{"formula": "Mg3SSeTe", "sg": "#44", "xc": "r2SCAN0", "calculated band gap [eV]": 3.77}
{"formula": "Pt4Pd6LiCu", "sg": "#139", "xc": "r2SCAN+rVV10", "ΔE_f [eV/atom]": -0.10}
{"formula": "Na4KH5", "sg": "#166", "xc": "PET-OMAD-S (machine-learned potential)", "remark": "without LO-TO splitting", "highest-frequency Γ mode without LO–TO splitting [1/cm]": 855}
{"formula": "Ti2Au3", "sg": "C2/m", "xc": "r2SCAN meta-GGA", "remark": "without LO-TO splitting", "highest-frequency Γ mode without LO–TO splitting [1/cm]": 230}
{"formula": "ThOsH6", "sg": "#166", "case": "at a pressure of 6 GPa", "xc": "r2SCAN meta-GGA", "lowest q = 0 optical phonon frequency ν_opt (minus sign if imaginary) [1/cm]": 79.06, "⟨ε_∞⟩": 8.421, "static refractive index n(0) averaged over directions": 2.902, "n_e − n_o": 0.057}
{"formula": "Ga2CO", "sg": "#166", "xc": "MACE-MPA-0 (machine-learned potential)", "remark": "without LO-TO splitting", "highest-frequency Γ mode without LO–TO splitting [1/cm]": 518}
{"formula": "GaAl3As4", "sg": "#25", "measured": "Al0.75Ga0.25As (alloy, F-43m): refractive index 3.08 (film, at 1310 nm, m-line grating coupling)", "xc": "DFT (PBEsol)", "⟨ε_∞⟩": 10.39, "static refractive index n(0) averaged over directions": 3.224}
{"formula": "BaCa4Cd", "sg": "#123", "case": "biaxial ε_∥ = +1.5%, (001) plane", "xc": "r2SCAN+D3(BJ)+SOC", "average DOS within approximately ±0.2 eV of the Fermi level [states/eV per atom]": 0.978, "energy relative to the unstrained structure [meV/atom]": 1.374, "average in-plane normal stress (+ tensile, − compressive) [GPa]": 0.369}
{"formula": "Zr4AsO2S", "sg": "#187", "xc": "r2SCAN meta-GGA", "volume per atom [Å3/atom]": 15.5}
{"formula": "RbN3 (rubidium azide)", "sg": "#123", "xc": "HSE06@PBE", "calculated band gap [eV]": 4.99}
{"formula": "Ba2Ag2SeTeCl2", "sg": "#99", "xc": "HISS+SOC", "calculated band gap [eV]": 2.50}
{"formula": "Ag2TiS3", "sg": "#36", "xc": "r2SCAN meta-GGA", "harmonic mean of the directional hole effective masses [m_e]": 0.711, "VRH shear modulus G [GPa]": 10.43, "E_VRH [GPa]": 29.03, "ν (Hill average)": 0.391, "longitudinal wave velocity of the polycrystalline aggregate [km s⁻¹]": 3.636}
{"formula": "Ta3MoGe2C2", "sg": "P3m1", "xc": "SOGGA", "ΔE_f [eV/atom]": -0.49}
{"formula": "Sc3Zr", "sg": "#187", "xc": "HISS+SOC", "calculated band gap [eV]": 0.00}
{"formula": "calcite LuBO3", "sg": "R-3c", "xc": "r2SCAN meta-GGA", "C44 [GPa]": 74.42, "ν (Hill average)": 0.308, "longitudinal wave velocity of the polycrystalline aggregate [km s⁻¹]": 6.093, "transverse elastic wave velocity in the polycrystal [km s⁻¹]": 3.209, "Debye characteristic temperature from elastic data [K]": 475.5}
{"formula": "PdAu2Zn2", "sg": "#166", "xc": "DFT (PBEsol)", "ΔE_f [eV/atom]": -0.32}